Computed values

## C at the Σ3 (111)[1-10] symmetric tilt grain boundary in bcc Mo, 1.45 solute atoms per nm²
PBEsol results
remark: the same calculation in r2SCAN missed its lab check
segregation energy from its most stable site in bulk Mo (negative if bound) (most stable site): -2.40 eV